- GaBSb2 (space group P-4m2), at 4 GPa: BLYP average volume per atom 23.7 Å³/atom
- PbCdSeTe (space group No. 160), at the lattice parameters of PbZnSeTe: LDA computed band gap 0.30 eV
- Cd5ZnTe6 (space group No. 156), (11-20) biaxial strain, ε = +0.75%: LDA directional harmonic mean hole mass ⟨1/mh*⟩⁻¹ 0.154 mₑ, strain energy 0.705 meV atom⁻¹, avg. in-plane stress (+ = tension) 0.547 GPa
- B5NP4 (space group No. 160): GFN1-xTB (tight binding) average volume per atom 10.8 Å³/atom
- SrCaTiSnO6 (space group No. 82), (100) biaxial strain, ε = -1.5%: rigid-ion Morse (force field) strain energy 5.839 meV atom⁻¹, avg. in-plane stress (+ = tension) -5.180 GPa
- ordered Zr1.5Ti0.5N (space group No. 6): PET-MAD-S 1.6 (machine-learned potential) B0 162 GPa
- AgIn2 (space group No. 191): WC ⟨vF⟩ 11.20 10⁵ m/s
- HfSiO4 (space group No. 65), at the lattice parameters of GeSiO4: GGA-PBE average nearest-neighbor distance 1.766 Å, mean bond length between the Hf site and its 6 nearest neighbours 1.973 Å
- EuLaB12 (space group No. 123): PBE+U enthalpy of formation -0.51 eV/atom
- YSc2N3 (space group No. 12), +1.5% uniaxial deformation along [010]: LDA average volume per atom 12.0 Å³/atom
- Hf2ZrTaSe8 (space group No. 10), +0.5% uniaxial deformation along [010]: PBE+D3(BJ) average volume per atom 23.3 Å³/atom
- Ag2NiGeO4 (space group No. 25), (001) biaxial strain, ε = +1%: vdW-DF2 electronic density of states near the Fermi level (within about 0.2 eV) 0.236 states/eV per atom, spin polarization near the Fermi level 51.58 %, maximum spin magnetic moment on a single atom 0.834 μ_B
- TiSn3Se8 (space group No. 10), (100) biaxial strain, ε = +1.5%: r2SCAN+D3(BJ) lattice parameter a 6.058 Å, b-axis lattice constant 7.668 Å, unit cell dimension c 6.648 Å, crystal density 5.569 g cm⁻³, average nearest-neighbor distance 2.650 Å, minimum distance from Sn to its nearest neighbors 2.702 Å
- HfWN (space group P31m), +2.4% biaxial strain in the (11-20) plane: r²SCAN strain perpendicular to the (11-20) plane -1.752 %
- Al2Mo (space group No. 164): SevenNet-l3i5 (machine-learned potential) average volume per atom 15.2 Å³/atom
- NiCu (space group No. 65): LDA (remark: doubtful) electronic density of states near the Fermi level (within about 0.2 eV) 0.917 states/eV per atom